First-principles data

Within GGA-PBEsol, a neutral vacancy on the selenium sublattice ($\mathrm{V_{Se}}$) (site 3 of 4) in triclinic ordered Hg$_{0.5}$Zn$_{0.5}$Se (space group P1) (32 atoms per supercell, pure elements as reference) is found to have a defect formation energy of 1.8 eV.
Within r²SCAN, a neutral vacancy on the silicon sublattice ($\mathrm{V_{Si}}$) (site 2 of 7) in rhombohedral ordered Ge$_{0.5}$Si$_{3.5}$C (space group R3m) (30 atoms per supercell, pure elements as reference) is found to have a defect formation energy of 2.1 eV.
A neutral vacancy on the nitrogen sublattice ($\mathrm{V_{N}}$) (site 3 of 3) in orthorhombic Mg$_2$MnGaN$_4$ (space group Pmn2$_1$) (32 atoms per supercell, pure elements as reference) was studied in r²SCAN, where its defect formation energy equals 2.0 eV.
A neutral vacancy on the silver sublattice ($\mathrm{V_{Ag}}$) in cubic NaAg$_3$S$_2$ (space group Fd-3m) (24 atoms per supercell, pure elements as reference) was studied in HSE (remark: doubtful: it includes the strain energy of another functional's geometry), where its defect formation energy equals 1.3 eV.
Within GGA-PBEsol, a neutral vacancy on the palladium sublattice ($\mathrm{V_{Pd}}$) in rhombohedral Sc$_4$Pt$_2$PdCu (space group R-3m) (32 atoms per supercell, pure elements as reference) is found to have a defect formation energy of 1.9 eV.
Within r²SCAN, a neutral vacancy on the arsenic sublattice ($\mathrm{V_{As}}$) (site 1 of 5) in trigonal Ga$_4$B$_2$As$_5$Sb (space group P3m1) (36 atoms per supercell, pure elements as reference) is found to have a defect formation energy of 3.8 eV.
Within r2SCAN+SOC, a neutral N vacancy (site 4 of 4) in V2W3CN4 (space group P3m1) (40-atom cell, from the pure elements) (remark: doubtful: it includes the strain energy of another functional's geometry) is found to have a defect formation energy of 1.8 eV.
Within GGA-PBEsol, neutral platinum on the silver site ($\mathrm{Pt_{Ag}}$) (site 2 of 2) in tetragonal PtPd$_5$Ag$_4$ (space group P4/mmm) (40 atoms per supercell, pure elements as reference) is found to have a defect formation energy of 0.1 eV.
Within r2SCAN+SOC, neutral germanium on the iridium site ($\mathrm{Ge_{Ir}}$) (site 1 of 3) in tetragonal Sr$_2$Ir$_4$InGe$_3$ (space group P-4m2) (30 atoms per supercell, pure elements as reference) (remark: doubtful: it includes the strain energy of another functional's geometry) is found to have a defect formation energy of 1.8 eV.
Within LDA, a neutral vacancy on the oxygen sublattice ($\mathrm{V_{O}}$) (site 3 of 3) in tetragonal Ba$_3$Sc$_2$O$_7$ (space group I4/mmm) (24 atoms per supercell, pure elements as reference) (remark: doubtful: it includes the strain energy of another functional's geometry) is found to have a defect formation energy of 0.4 eV.
Within r2SCAN+rVV10, a neutral vacancy on the selenium sublattice ($\mathrm{V_{Se}}$) (site 2 of 4) in monoclinic HfZr$_2$TaSe$_8$ (space group P2/m) (24 atoms per supercell, pure elements as reference) (remark: doubtful: it includes the strain energy of another functional's geometry) is found to have a defect formation energy of 3.9 eV.
A neutral vacancy on the iridium sublattice ($\mathrm{V_{Ir}}$) (13-fold site) in tetragonal TaIr$_3$Al$_2$ (space group P4/mmm) (24 atoms per supercell, pure elements as reference) was studied in r²SCAN, where its defect formation energy equals 2.9 eV.